{"compound": "Bi1 Na1 O6 Zr2", "space_group": "P4/mmm, No. 123", "method": "WC", "formation energy per atom [eV per atom]": -2.63}
{"compound": "C4 Si1", "space_group": "R3m, No. 160", "method": "PET-OMat-S (machine-learned potential)", "formation energy per atom [eV per atom]": 0.35}
{"compound": "ordered YSc0.75Ga0.25N2", "space_group": "P2/m, No. 10", "method": "PET-OMat-S (machine-learned potential)", "formation energy per atom [eV per atom]": -1.56}
{"compound": "Mo1 S2 Se2 Ta1", "space_group": "P3m1, No. 156", "method": "optB88-vdW", "formation energy per atom [eV per atom]": -0.95}
{"compound": "CrTiCN", "space_group": "P4/mmm", "method": "PET-OMat-S (machine-learned potential)", "remark": "not the ground state", "formation energy per atom [eV per atom]": -0.68}
{"compound": "Ga3AlNAs3", "space_group": "Cm", "method": "DFT-PBE", "formation energy per atom [eV per atom]": -0.29}
{"compound": "Pb3N2P2", "space_group": "Pm", "method": "MACE-MPA-0 (machine-learned potential)", "remark": "doubtful: it relaxed to a cell whose proportions differ from the given one's by over 8%", "formation energy per atom [eV per atom]": 0.62}
{"compound": "C10 Co2 Rh12 Sr5", "space_group": "Fmmm, No. 69", "method": "DFT-PBE", "formation energy per atom [eV per atom]": 0.15}
{"compound": "Ga1 N2 Y1", "space_group": "P4/mmm, No. 123", "method": "PW91", "formation energy per atom [eV per atom]": -0.67}
{"compound": "Se4 V1 W1", "space_group": "Cmmm, No. 65", "method": "MACE-MPA-0 (machine-learned potential)", "formation energy per atom [eV per atom]": -0.33}
{"compound": "B2 N1 Sb1", "space_group": "P-4m2, No. 115", "method": "WC", "formation energy per atom [eV per atom]": 0.57}
{"compound": "Cu3 Nb1 S2 Se2", "space_group": "Cmm2, No. 35", "method": "PET-MAD-S 1.6 (machine-learned potential)", "formation energy per atom [eV per atom]": -0.68}